Task: estimate the HSE06 + transition-state theory with a kT/h prefactor result for a Si dangling bond back-bonded to three O atoms near the Si(001)/SiO2 interface, model 2 (2.6 Å into the amorphous SiO2 from interface 1, total charge 0, reaction: Si• + H2O → Si-OH + H) (remark: one path at one site in one model; the bonds that change differ from those named; the products have a lower arrangement; not checked against measurements).
Answer: log10 of the zero-point-corrected reverse rate per second (at 125 °C) 0.5 and log10 of the zero-point-corrected reverse rate per second (at 400 °C) 5.8

Q: What does r2SCAN+rVV10 give for Cl-terminated Ge(111) (one Cl per top Ge) with 2.4 O per nm² adsorbed (1.25 nm² surface cell) (remark: a rebuilt layer, which a real surface needn't reach; from a provisional projection)?
A: The mean ICOHP of the intact back bonds to Ge before the modification (surface Ge bonded to 1 O of the added atoms) is -5.27 eV and the mean ICOHP of the intact back bonds to Ge after the modification (surface Ge bonded to 1 O of the added atoms) is -5.42 eV.

Q: What does r2SCAN on r2SCAN+rVV10 geometries give for the reaction Si-Si + H2S → Si-SH + H-Si of one molecule with one Si-Si bond in H12Si108 model of a-Si:H with 10% H (for cleavage of one 2.35 Å bond selected for a low saddle-point energy, between the attacked Si (bonded to 4 Si) and the leaving Si (bonded to 4 Si, at 99°, 104° and 119° to the bond)) (remark: the same calculation in r2SCAN+rVV10 missed its lab check on reaction energies; a learned potential made the glass; other bonds change too; some cells of the glass have a lower form)?
A: The reaction energy (from the free gas and the empty glass, negative if favourable) is 0.10 eV.

Task: estimate the RPBE//r2SCAN+rVV10 result for the removal of one surface atom as ZrF4(g) on F/ZrN(100) with 4.8 F atoms nm⁻² adsorbed on the originally clean surface (0.84 nm² surface cell) (remark: not checked against measurements; an upper bound).
Answer: removal energy (at the easiest site found, with any ligands taken from the surface) 3.86 eV

Task: estimate the one-shot HSE06 on r2SCAN+rVV10 orbitals and geometries result for an m-Hf0.5Zr0.5O2 (110) slab in vacuum (P21/c, 8 cation layers) (interleaved Hf and Zr planes, top and bottom surfaces each with 1 HCl adsorbed per 38 Å² cell) (remark: not checked against measurements; sensitive to the arrangement of H).
Answer: change in ionisation energy from the bare film (from the bulk band edge, mean of both faces) 2.02 eV

Q: What does r2SCAN on r2SCAN+rVV10 geometries give for Mn-doped 2H-WSe2 (P63/mmc) with 4.17% of W sites substituted (6.7×10²⁰ cm⁻³) (layered bulk, q = 0 dopants in a periodic supercell, cell fixed at the host r2SCAN+rVV10 lattice, dopant site mm2, spin-orbit coupling not included) (remark: not checked against measurements; another form is close in energy, and other methods may prefer it)?
A: The shift of the conduction band edge on doping (aligned at the host's cores) is 0.047 eV, the spectral weight kept by the conduction band edge is 83 %, the share of the conduction band edge on Mn is 2.0 % and the spin splitting of the conduction band edge (minority minus majority) is -0.070 eV.

Q: What does r²SCAN give for an In atom (neighbours O at 2.14, 2.14, 2.21, 2.23, 2.26 and 2.29 Å; nearest metal Zn at 3.02 Å; 4.92 Å from the defect) at an O vacancy with one H 3.3 Å away (charge 0; as H on metal; the missing O was bonded to 1 In and 2 Zn; the metals nearest to the vacant site are In at 2.0 Å, In at 2.0 Å, In at 2.6 Å, In at 2.7 Å and In at 3.8 Å) in amorphous In-Zn oxide (In:Zn = 2:1) (remark: a learned potential made the glass; it may ionize in a larger cell; this form is never the stable one in HSE06)?
A: The net s spin on the atom (in its PAW sphere) is 0.003 electrons, the net p spin on the atom (in its PAW sphere) is 0.002 electrons and the net d spin on the atom (in its PAW sphere) is 0.001 electrons.

Q: What does r²SCAN give for the V_Al–He complex in Al3Ni2 (P-3m1, no. 164) (lowest of the inequivalent Al sites, He coordinated by 5 Ni and 3 Al, vacancy formation included, He from He gas, removed Al referenced to the pure element) (remark: not checked against measurements; a lower form may have been missed)?
A: The solution energy (without zero-point energy) is 4.80 eV and the solution energy (with zero-point energy) is 4.86 eV.